We ran PBEsol on triclinic magnesium orthotitanate (space group #2) and found that its average volume per atom is 11.6 A^3/atom.
We ran MACE-MPA-0 (machine-learned potential) on half-Heusler ThRhSb and found that its average volume per atom is 24.9 A^3/atom.
We ran EAM (force field) on orthorhombic NiAu<sub>6</sub>Cu<sub>5</sub> (space group #71) and found that its average volume per atom is 14.3 A^3/atom.
We ran r²SCAN on tetragonal CaY<sub>5</sub>Ru<sub>4</sub> (space group #123) and found that its average volume per atom is 23.0 A^3/atom.
We ran PET-OMat-S (machine-learned potential) on hexagonal Fe<sub>3</sub>GaSi<sub>2</sub> (space group #191) and found that its average volume per atom is 13.5 A^3/atom.
When hexagonal W<sub>6</sub>P<sub>5</sub>N (space group #189) is calculated with mBEEF, the average volume per atom is 13.5 A^3/atom.
When CaY4Pt5 (space group P4/mmm) is calculated with PET-OMAD-S (machine-learned potential), the average volume per atom is 20.6 A^3/atom.
When tetragonal TaSiP (space group #129) is calculated with r2SCAN+SOC, the average volume per atom is 15.1 A^3/atom.